Co$_{9}$Fe$_{2}$Mn (P4/mmm), point defect Ni$_\text{Fe}$, doped with 12.5% nickel by r2SCAN+rVV10 => density of states within about 0.4 eV of the Fermi level 0.717 states/eV per atom, spin polarisation near the Fermi level -63.27 %, net spin moment of the cell 99.67 μB, largest spin moment on one atom 3.621 μB
GeTi$_{5}$ (Cmmm), (010) face, slab thickness = 19.1 Å by LDA+SOC => density of states within about 0.2 eV of the Fermi level 1.440 states/eV per atom
NaLiMnI3Br (P1) by DFT-r2SCAN (remark: doubtful) => mean electron mass 7.73 m_e
YAlO3, (010) film, about 11 Å thick (on the ordered crystal's own axes), with Se for the outermost O by DFT (LDA) => computed band gap 0.67 eV
rubidium hexafluorohafnate (P$\bar{3}$m1), (11$\bar{2}$0) face, slab thickness = 9.1 Å by DFT-r2SCAN => surface energy 0.34 J/m2
Zr6MoRh (I4/mmm) by DFT-HSE06 (remark: doubtful: it includes the strain energy of another functional's geometry) => energy of formation -0.22 eV/atom
B8 aluminum arsenide by DFT-PBEsol => density of states within about 0.4 eV of the Fermi level 0.231 states/eV per atom
SrFe2P4 (I4/mmm), Se substituting for P, 1 in 16 by SG4 (remark: doubtful: it includes the strain energy of another functional's geometry) => substitution energy 0.86 eV